{"compound": "amorphous Si3N4 with 4.3 NH2 and 4.3 NH per nm²", "system": "reaction [C2H3O2]* + MoO2(acac)2 → acac* + [C2H3O2]MoO2(acac) (MoO2(acac)2 = bis(acetylacetonato)dioxomolybdenum) at a full inhibitor layer of acetic acid (bound by AcOH + NH2* → C2H3O2* + NH3; 4.3 per nm²), less one molecule per cell,, 1.16 nm² cell", "method": "rev-vdW-DF2//r2SCAN+rVV10", "remark": "not checked against measurements; a higher saddle may lie on the way; a structure isn't fully relaxed; from a constrained structure, not a true saddle; its edge-sharing tetrahedra may be unusually reactive; one patch of a glass that a learned potential made; the slab has a lower form", "apparent barrier (transition state vs. separated reactants) [eV]": 2.48}
{"compound": "hydroxylated HfO2 (monoclinic) (001), 7.6 bridging OH/nm^2", "system": "reaction O-HfCl3* + H2O → O-HfCl2(OH)* + HCl (co-reactant's ligand exchange; following O-H* + HfCl4 → O-HfCl3* + HCl; the grafted Hf is bonded to two O and one OH of the surface; one surface proton has also moved), 1.06 nm² cell", "method": "RPBE//r2SCAN+rVV10", "remark": "r2SCAN+rVV10 missed its lab check on barriers; a higher saddle may lie on the way; a lower path may exist; no saddle was found; the barrier may be largely the molecule's release from another site", "activation energy from the adsorbed state [eV]": 0.86}
{"compound": "3C-SiC", "system": "carbon–silicon divacancy, 3C polytype, charge 0, spin 1, about C3v symmetry, nucleus: C with 3 Si at 1.83 Å, with the most spin, mean of 3 alike", "method": "r2SCAN on HSE06 geometries", "net spin within the atom's Voronoi cell [electrons]": 0.527}
{"compound": "homonuclear pair of neutral yttrium atoms in isolation", "system": "lowest electronic state found, spin-unrestricted", "method": "scalar-relativistic ωB97M-V", "remark": "unlike r2SCAN's", "number of spin-up minus spin-down electrons with the atoms 1.8 Å apart": 0.00, "number of spin-up minus spin-down electrons with the atoms 2.4 Å apart": 0.00}
{"compound": "gaseous SiH3(OSiMe3)", "system": "name: (trimethylsiloxy)silane", "method": "ωB97X-D3(BJ)", "Hirshfeld partial charge on the central silicon atom [e]": 0.39, "Hirshfeld charge on each terminal H atom bonded to the central Si [e]": -0.08, "Hirshfeld charge on the trimethylsiloxo ligand [e]": -0.14}
{"compound": "NiAs-type IrSn", "system": "r2SCAN structure", "method": "r2SCAN + Boltzmann transport with a constant mean free path", "remark": "this method missed its lab check", "apparent carrier concentration from the magnitude of the mean Hall coefficient at 295 K [×10²² cm⁻³]": 7.58, "Hall mobility per nm of mean free path at 295 K [cm²/Vs]": 0.739}
{"compound": "substitutional Zn on an Hf site near the amorphous HfO2/amorphous InGaZn4O7 interface", "system": "1.0 Å into the amorphous HfO2 from interface 1, at a site bonded to 5 O", "method": "DFT-r2SCAN", "remark": "one site in one model; a metastable level in HSE06; the glass itself may hold the carrier; the same calculation in HSE06 missed its lab check", "trap energy ET − EV for the +2/+1 transition, with respect to the a-InGaZn4O7 valence band [eV]": 0.33, "trap energy ET − EV for the +1/0 transition, with respect to the a-InGaZn4O7 valence band [eV]": 0.43, "trap energy ET − EV for the 0/-1 transition, with respect to the a-InGaZn4O7 valence band [eV]": 0.73, "trap energy ET − EV for the -1/-2 transition, with respect to the a-InGaZn4O7 valence band [eV]": 0.64}
{"compound": "scission of surface-bound CCHCHCO into surface-bound CHCHC and CO on Rh(211)", "method": "optB88-vdW//rev-vdW-DF2", "remark": "the same calculation in rev-vdW-DF2 missed its lab check", "forward barrier Ea,fwd, referenced to the adsorbed reactant [eV]": 0.22}